First-principles data

DFT (PBEsol) gives Mn substituting for Cu in Zr2Cu2Si2AsP (space group P4mm) (1 in 8) a density of states within about 0.4 eV of the Fermi level of 0.259 states/eV per atom, a spin polarisation near the Fermi level of -20.09 %, a net spin moment of the cell of 2.814 μB and a largest spin moment on one atom of 2.458 μB. DFT (PBEsol) predicts that the neutral Vac(Co) defect in Sc2Co2Si (space group P-1) (30-atom supercell) has a density of states within about 0.4 eV of the Fermi level of 0.841 states/eV per atom. DFT (PBEsol) predicts that a 2D form of PdV2Te6 has a density of states within about 0.4 eV of the Fermi level of 0.522 states/eV per atom. r²SCAN+SOC predicts that Pd2Si (space group P-62m) has a density of states within about 0.4 eV of the Fermi level of 0.213 states/eV per atom. DFT (PBEsol) gives Y substituting for Gd in GdAg2 (space group I4/mmm) (1 in 9) a density of states within about 0.4 eV of the Fermi level of 1.037 states/eV per atom, a spin polarisation near the Fermi level of -56.51 %, a net spin moment of the cell of 56.96 μB and a largest spin moment on one atom of 7.020 μB. DFT (PBEsol) predicts that Mo2TaNb3Al2C6 (space group Pm) has a density of states within about 0.4 eV of the Fermi level of 0.361 states/eV per atom and an energy of mixing from MoNb2AlC3 and MoTa2AlC3 in the R3m structure of -4.748 meV/atom. r2SCAN meta-GGA gives the neutral Pd(Ni) defect in a sheet of TaPdNiTe3 (36-atom supercell) (remark: doubtful) a density of states within about 0.4 eV of the Fermi level of 0.406 states/eV per atom. r2SCAN meta-GGA predicts that Ni3TeO6-type Mn2FeWO6 (remark: doubtful: the run may have ended in a false, metastable or unconverged electronic or spin state) has a density of states within about 0.4 eV of the Fermi level of 0.322 states/eV per atom and a spin polarisation near the Fermi level of -98.52 %. SOGGA gives Bi3Sb2S (space group C2/m) a density of states within about 0.4 eV of the Fermi level of 0.435 states/eV per atom. r²SCAN+rVV10 gives the neutral Vac(Pt) defect (next to 10 Fe and 2 Ni) in Fe8Pt3Ni (space group Pmmm) (48-atom supercell) a density of states within about 0.4 eV of the Fermi level of 0.671 states/eV per atom, a spin polarisation near the Fermi level of -64.25 %, a net spin moment of the cell of 103.1 μB and a largest spin moment on one atom of 3.177 μB. r²SCAN+SOC gives the neutral Al(i) defect in Al3N2As (space group P3m1) (48-atom supercell) a density of states within about 0.4 eV of the Fermi level of 0.117 states/eV per atom. DFT (PBEsol) predicts that the C(B) defect in TaAlB (space group C2/c) (sublattice concentration 1/10) has a density of states within about 0.4 eV of the Fermi level of 0.339 states/eV per atom. HISS gives Pd6CuBi (space group P4/mmm) a density of states within about 0.4 eV of the Fermi level of 0.521 states/eV per atom. DFT (PBEsol) predicts that Zr4TiO5 (space group C2/m) (remark: doubtful: the average over energy may be far from the value at the Fermi level itself, and can even change the other way) has a density of states within about 0.4 eV of the Fermi level of 0.392 states/eV per atom. r2SCAN meta-GGA gives a neutral Rh vacancy in Fe2Ir9Rh (space group P4/mmm) (48-atom cell) a density of states within about 0.4 eV of the Fermi level of 0.943 states/eV per atom, a spin polarisation near the Fermi level of 12.99 % and a largest spin moment on one atom of 3.227 μB. DFT-LDA predicts that AuAgSb (space group F-43m) has a density of states within about 0.4 eV of the Fermi level of 0.331 states/eV per atom. DFT (PBEsol) predicts that the Pd(Ni) defect (next to 2 Co, 3 Ni and 6 Si) in Co3Ni3Si4 (space group Pmm2) (sublattice concentration 1/12) has a density of states within about 0.4 eV of the Fermi level of 0.764 states/eV per atom, a spin polarisation near the Fermi level of -11.38 %, a net spin moment of the cell of 2.982 μB and a largest spin moment on one atom of 0.504 μB. MS-B86bl gives the Li(Cu) defect in Ru2NiCu (space group P4/mmm) (sublattice concentration 1/9) a density of states within about 0.4 eV of the Fermi level of 1.134 states/eV per atom. HSE06 hybrid DFT predicts that the Cu(Ni) defect in Heusler ScNi2Al (sublattice concentration 1/16) has a density of states within about 0.4 eV of the Fermi level of 0.423 states/eV per atom. DFT (PBEsol) gives Ti2ZnGa (space group P4/mmm) a density of states within about 0.4 eV of the Fermi level of 0.858 states/eV per atom. r2SCAN meta-GGA gives the Cd(Ga) defect (14-fold site) in YRh4CuGa2 (space group P4/mmm) (sublattice concentration 1/8) a density of states within about 0.4 eV of the Fermi level of 0.537 states/eV per atom. SCAN gives Pd3AuBi2Sb6 (space group R-3) a density of states within about 0.4 eV of the Fermi level of 0.379 states/eV per atom. r²SCAN+rVV10 gives Hg substituting for Au in Y6AuAg5 (space group P2/m) (1 in 4) a density of states within about 0.4 eV of the Fermi level of 0.643 states/eV per atom. r2SCAN meta-GGA gives the Ge(Ti) defect in corundum-type titanium sesquioxide (space group R-3c) (sublattice concentration 1/16) a density of states within about 0.4 eV of the Fermi level of 0.439 states/eV per atom.